Formula	Symmetry	Case	Method	Remark	Result
CdHg₃Se₃Te	#160	-	PBEsol	-	B0 48 GPa
NbFe2In	Fm-3m	neutral In-on-Fe antisite, 32-atom cell	r2SCAN	doubtful: the cells may be in different spin or electronic states, so their differences needn't come from the stated change	density of electronic states g(E) within roughly 0.4 eV on either side of the Fermi level 0.926 states/eV per atom
YAlO₂S	#99	neutral point defect V_O, 40 atoms per supercell	BLYP	-	calculated largest Eg near the Fermi energy 1.730 eV; calculated HOMO-LUMO gap 1.730 eV
ZrRh₃Zn₂	#164	point defect Nb_Zr, 1 in every 6 substituted	HSE12s	-	density of electronic states g(E) within roughly 0.4 eV on either side of the Fermi level 0.275 states/eV per atom
Zr₄InC₂S	#187	neutral point defect Zr_In, 32-atom supercell, referenced to the pure elements	PBEsol	-	E_f 1.47 eV
HfTiZrNi₄Si₄	#44	-	HSE06	-	cell volume per atom 13.5 Å^3/atom
TiNiGe	-	(110) film, about 8 Å thick (on the ordered crystal's own axes)	r2SCAN	-	EA 4.06 eV
zeta′-Au₅Sn	-	point defect Cu_Au (next to 10 Au and 2 Sn), 1 in every 20 substituted	PBEsol	-	substitution energy E_sub 0.09 eV
B-Ta₂O₅	#15	(001) surface, 8.0 Å slab	PBEsol	-	VBM depth below vacuum 8.36 eV
Rb₂NaAlH₆	#225	-	LDA (VWN)	-	calculated largest Eg near the Fermi energy 1.865 eV; calculated HOMO-LUMO gap 1.865 eV
YScTaNbO₈	#3	-	MACE-MPA-0 (machine-learned potential)	-	ΔHf -3.30 eV atom⁻¹
Hf2TiPt2NiAl3	Amm2	-	r2SCAN	-	average bond length from Ti to its 11 closest atoms 2.858 Å